Si₂₇C₁₈O₄₅H₅₄ model of porous organosilicate glass (SiCOH) with two methyls for every three silicon atoms, one H2O molecule; transition-state theory on PBE0-D3(BJ) on r²SCAN+rVV10 geometries (remark: the same calculation in r2SCAN+rVV10 missed its lab check on average over such films; the glass is a bond-switching model; may hold only below about 10^5 Pa; uncertain by an order of magnitude or more; a real film may be far more permeable; in some cells one of the path's saddles is unconfirmed, so the barrier may be too low, or a lower path may be missing); log10 of the permeability coefficient in mol/(m·s·Pa) at infinite dilution and 25 °C, median over 5 simulation cells -11.1
reduced-density amorphous SiO₂, one Xe atom, bottleneck geometry for a single cell: centre to nearest atom of the empty glass 2.56 Å, ring composition 9 Si and 9 O, shortest guest–glass separation Xe···O 2.98 Å; transition-state theory on r²SCAN+rVV10 (remark: not checked against measurements; the glass is a bond-switching model; uncertain by an order of magnitude or more; a real film may be far more permeable); log10 of that cell's dilute-gas permeability in mol/(m s Pa) at 200 °C -18.9; log10 of that cell's dilute-gas permeability in mol/(m s Pa) at 400 °C -17.5; log10 of that cell's dilute-gas permeability in mol/(m s Pa) at 900 °C -16.0
amorphous SiO2 with one OH group to six Si (modelled as Si36O75H6), one CH4 molecule; transition-state theory on r²SCAN on r²SCAN+rVV10 geometries (remark: not checked against measurements; the glass is a bond-switching model; uncertain by an order of magnitude or more; a real film may be far more permeable; in some cells counted from a lower form of the glass, or a lower path may be missing); log10 of the permeability coefficient in mol/(m·s·Pa) at infinite dilution and 25 °C, median over 5 simulation cells -35.5; log10 of the permeability coefficient in mol/(m·s·Pa) at infinite dilution and 200 °C, median over 5 simulation cells -27.8; log10 of the permeability coefficient in mol/(m·s·Pa) at infinite dilution and 400 °C, median over 5 simulation cells -23.8
hydrogen-containing amorphous carbon (36 at.% H, cell formula C₉₆H₅₄), one triplet O2 molecule, bottleneck in one amorphous cell, ringed by 21 C atoms, centred 1.44 Å from the closest atom of the unperturbed matrix, shortest contact d(O–H) = 1.94 Å; transition-state theory on r²SCAN+rVV10 (remark: not checked against measurements; the glass is a bond-switching model; the search can miss sites where the gas takes an electron or reacts; uncertain by an order of magnitude or more; a real film may be far more permeable); log10 of that cell's dilute-gas permeability in mol/(m s Pa) at 200 °C -25.7; log10 of that cell's dilute-gas permeability in mol/(m s Pa) at 400 °C -22.4
H-free amorphous silicon oxycarbide with 9 at.% C (Si₄₂C₁₀O₆₄ model), one Ar atom; transition-state theory on PBE0-D3(BJ) on r²SCAN+rVV10 geometries (remark: not checked against measurements; the glass is a bond-switching model; uncertain by an order of magnitude or more; a real film may be far more permeable; in some cells the top is approximate, as no saddle converged); log10 of the permeability coefficient in mol/(m·s·Pa) at infinite dilution and 200 °C, median over 5 simulation cells -23.9; log10 of the permeability coefficient in mol/(m·s·Pa) at infinite dilution and 400 °C, median over 5 simulation cells -21.0; log10 of the permeability coefficient in mol/(m·s·Pa) at infinite dilution and 900 °C, median over 5 simulation cells -18.0
hydrogenated amorphous silicon carbonitride (SiCN:H) with 21% H (modelled as Si46N32C26H28), one Xe atom, at one cell's bottleneck, in a ring of 6 Si, 3 C and 3 N atoms, centred 1 Å from the nearest atom of the undisturbed glass, closest contact Xe to H 2.07 Å; transition-state theory on r²SCAN+rVV10 (remark: not checked against measurements; the glass is a bond-switching model; uncertain by an order of magnitude or more; a real film may be far more permeable); log10 of that cell's dilute-gas permeability in mol/(m s Pa) at 25 °C -141.7; log10 of that cell's dilute-gas permeability in mol/(m s Pa) at 200 °C -94.8; log10 of that cell's dilute-gas permeability in mol/(m s Pa) at 400 °C -71.0
phosphosilicate glass (P/Si molar ratio 0.125, simulated as Si₃₂P₄O₇₄), one H2 molecule; transition-state theory on r²SCAN+rVV10 (remark: not checked against measurements; the glass is a bond-switching model; uncertain by an order of magnitude or more; a real film may be far more permeable); log10 of the permeability coefficient in mol/(m·s·Pa) at infinite dilution and 25 °C, median over 5 simulation cells -20.7; log10 of the permeability coefficient in mol/(m·s·Pa) at infinite dilution and 200 °C, median over 5 simulation cells -17.9; log10 of the permeability coefficient in mol/(m·s·Pa) at infinite dilution and 400 °C, median over 5 simulation cells -16.5; log10 of the permeability coefficient in mol/(m·s·Pa) at infinite dilution and 900 °C, median over 5 simulation cells -14.9
BPSG dielectric containing three boron and two phosphorus atoms per 14 silicon atoms (represented by Si₂₈B₆P₄O₇₅), one He atom; transition-state theory on rev-vdW-DF2 on r²SCAN+rVV10 geometries (remark: not checked against measurements; the glass is a bond-switching model; uncertain by an order of magnitude or more; a real film may be far more permeable); log10 of the permeability coefficient in mol/(m·s·Pa) at infinite dilution and 25 °C, median over 5 simulation cells -16.6; log10 of the permeability coefficient in mol/(m·s·Pa) at infinite dilution and 200 °C, median over 5 simulation cells -15.2; log10 of the permeability coefficient in mol/(m·s·Pa) at infinite dilution and 400 °C, median over 5 simulation cells -14.5; log10 of the permeability coefficient in mol/(m·s·Pa) at infinite dilution and 900 °C, median over 5 simulation cells -13.8
amorphous organosilicate dielectric (SiCOH) containing one -CH3 group per silicon atom (simulated as Si₂₂C₂₂O₃₃H₆₆), one Xe atom, at the migration bottleneck of one glass model, centred 0.87 Å from the nearest atom before gas insertion, tightest contact 2.90 Å from guest Xe to host H; transition-state theory on r²SCAN+rVV10 (remark: not checked against measurements; the glass is a bond-switching model; a lower path may be missing; uncertain by an order of magnitude or more; a real film may be far more permeable); log10 of that cell's dilute-gas permeability in mol/(m s Pa) at 25 °C -21.9; log10 of that cell's dilute-gas permeability in mol/(m s Pa) at 200 °C -19.1; log10 of that cell's dilute-gas permeability in mol/(m s Pa) at 400 °C -17.6
amorphous carbon-doped silicon oxide (SiCOH) with a methyl/Si molar ratio of one third (represented by Si₃₀C₁₀O₅₅H₃₀), one HCl molecule, bottleneck geometry for a single cell: centre to nearest atom of the empty glass 1.07 Å, ring composition 13 Si and 13 O, shortest guest–glass separation H···O 1.76 Å; transition-state theory on r²SCAN+rVV10 (remark: not checked against measurements; the glass is a bond-switching model; may hold only below about 10^5 Pa; one of the path's saddles is unconfirmed, so the barrier may be too low; the top is approximate, as no saddle converged; uncertain by an order of magnitude or more; a real film may be far more permeable); log10 of that cell's dilute-gas permeability in mol/(m s Pa) at 25 °C -20.1
amorphous SiOCN with 11 at.% H (Si₄₀O₄₀N₁₈C₁₀H₁₄ model), one Ar atom; transition-state theory on r²SCAN on r²SCAN+rVV10 geometries (remark: not checked against measurements; the glass is a bond-switching model; may hold only below about 10^5 Pa; uncertain by an order of magnitude or more; a real film may be far more permeable); log10 of the permeability coefficient in mol/(m·s·Pa) at infinite dilution and 25 °C, median over 5 simulation cells -35.8
CH₂-bridged OSG (SiCOH) with CH₂ at 25% of the bridging sites (modeled as Si₃₂C₁₆O₄₈H₃₂), one H2O molecule, bottleneck geometry for a single cell: centre to nearest atom of the empty glass 2.32 Å, ring composition 7 Si and 7 O, shortest guest–glass separation H···O 1.78 Å; transition-state theory on r²SCAN+rVV10 (remark: not checked against measurements; the glass is a bond-switching model; uncertain by an order of magnitude or more; a real film may be far more permeable); log10 of that cell's dilute-gas permeability in mol/(m s Pa) at 200 °C -15.1; log10 of that cell's dilute-gas permeability in mol/(m s Pa) at 400 °C -15.2
hydrogenated amorphous silicon (a-Si:H) containing 10% hydrogen (H₁₂Si₁₀₈ supercell), one CH4 molecule, at the bottleneck of one cell, ring of 11 Si atoms, centered 2.05 Å from the nearest atom of the unperturbed glass, shortest H–Si distance 1.78 Å; transition-state theory on r²SCAN+rVV10 (remark: not checked against measurements; a learned potential made the glass; bonds of the glass change; a lower path may be missing; uncertain by an order of magnitude or more; a real film may be far more permeable); log10 of that cell's dilute-gas permeability in mol/(m s Pa) at 25 °C -101.0; log10 of that cell's dilute-gas permeability in mol/(m s Pa) at 200 °C -69.4; log10 of that cell's dilute-gas permeability in mol/(m s Pa) at 400 °C -53.4